Simulation summary

At the HSE06 level, Cr2Pt9Ti (space group P4/mmm, tetragonal) shows an electronic DOS in a window of about ±0.4 eV centered on the Fermi energy of 0.576 states/eV per atom, a spin polarization near E_F of 18.72 % and a maximum local spin moment of 3.426 μB.